Simulation summary

Calculations on an O atom (bonded to 1 In, 1 Ga and 2 Zn; 2.73 Å from the defect) at interstitial H (charge -1; as H on metal; nearest metals Zn at 1.6 Å, Zn at 1.8 Å, In at 2.7 Å, In at 2.7 Å and Zn at 3.2 Å) in amorphous form of InGaZnO4 with DFT-r2SCAN (remark: not checked against measurements; a learned potential made the glass; usually not the lowest form at this charge; includes a lasting rearrangement of the glass; without the cell's charged background, about 0.2 eV higher per unit of positive charge; with the core hole its sign may differ) yield an initial-state oxygen 1s core-electron binding energy minus its mean value in the film without defects of -0.12 eV and an O 1s binding energy shift without final-state effects, relative to the same atom in the absence of the defect of -0.25 eV.